Calculated properties

## Sb₂Te₃ in P4/nmm
r²SCAN+D4 results
magnetic moment: 0.0 μB/atom

## ordered Th₃In₀.₅Al₀.₅ in Fm3̄m
r²SCAN results
magnetic moment: 0.0 μB/atom

## Cu₂O₄P in I4̄2m
r²SCAN results
magnetic moment: 0.1 μB/atom

## MgMnMoO₄ in Imm2
r²SCAN results
magnetic moment: 0.0 μB/atom